Computed values

TaCo in Pm-3m, at the lattice parameters of VCo by hybrid DFT (HSE06) (remark: without LO-TO splitting) => highest optical phonon frequency at Γ 276 1/cm
Ce2O2Se in P-3m1 by DFT (PBEsol) (remark: without LO-TO splitting) => highest optical phonon frequency at Γ 358 1/cm
In2Sc2AlN5 in R3m, at the lattice parameters of Y2Sc2AlN5 by DFT (r2SCAN) (remark: without LO-TO splitting) => highest optical phonon frequency at Γ 631 1/cm
NaGeCl3 in R3c, under biaxial strain of +2.25% in the (0001) plane, other dimensions fixed by DFT (r2SCAN) (remark: without LO-TO splitting) => highest optical phonon frequency at Γ 312 1/cm
RbTcF6 in Fm-3m, under biaxial strain of +3% in the (110) plane by WC (remark: without LO-TO splitting) => highest optical phonon frequency at Γ 653 1/cm
Rb3CdH5 in I4/mcm by DFT (PBEsol) (remark: without LO-TO splitting) => highest optical phonon frequency at Γ 1434 1/cm
Cs2RbMg3H9 in R-3m, -2% [11-20] uniaxial strain by SevenNet-0 (machine-learned potential) (remark: without LO-TO splitting) => highest optical phonon frequency at Γ 1090 1/cm
Hg3SSe2 in P3m1 by DFT (PBEsol) (remark: without LO-TO splitting) => highest optical phonon frequency at Γ 265 1/cm